DFT results

| formula | symmetry | theory | result |
|---|---|---|---|
| Ag2O7Pt2 | Fd-3m, cubic | r2SCAN meta-GGA | Fermi-level DOS including spin-orbit effects 0.33 per eV per atom |
| Ag2S4SbY | P2/m, monoclinic | r2SCAN meta-GGA | elastic stiffness constant C44 28.7 GPa; elastic stiffness constant C55 16.5 GPa; elastic stiffness constant C66 13.0 GPa; elastic stiffness constant C15 3.6 GPa; elastic stiffness constant C25 -0.9 GPa; elastic stiffness constant C35 -11.9 GPa |
| AuClF2 | Pnna, orthorhombic | r2SCAN+rVV10 | mh* along c 2.4 m₀; b-axis hole mass mh,b 3.2 m₀; effective hole mass parallel to a 5.2 m₀ |
| CeOs2Si2 | I4/mmm | r2SCAN meta-GGA | R at λ = 450 nm 43 %; R at λ = 550 nm 43 %; R at λ = 633 nm 47 %; R at λ = 650 nm 48 % |
| Ge3Hf3Nb2 | P63/mcm, hexagonal | r2SCAN meta-GGA | avg. Bader charge (Hf) 1.24 e; avg. Bader charge (Nb) 0.63 e; avg. Bader charge (Ge) -1.67 e |
| Cr2EuNaO8 | I-4m2, tetragonal | r2SCAN meta-GGA | ΔE to next VB (same spin) 0.01 eV |
| La2Ag2Zn15 | R-3m | r2SCAN meta-GGA | bulk modulus 88 GPa |
| Cs2Gd4Cu4S9 | C2/m | r2SCAN meta-GGA | enthalpy of formation -1.61 eV per atom |